Computed values

| Compound | Space group | Case | Functional | Ideal shear strength [GPa] | Shear strain at peak stress [%] |
|---|---|---|---|---|---|
| inverse spinel nickel aluminate | P4122, no. 91 | plane: (0 0 1), along: 1 0 0 | GGA-PBEsol | 26.4 | 26 |